Calculated properties

## Hf₃TaNi₂ in Fmm2
HSE06 results
near-Fermi-level density of states (DOS, window half-width ≈ 0.2 eV): 0.591 states/eV per atom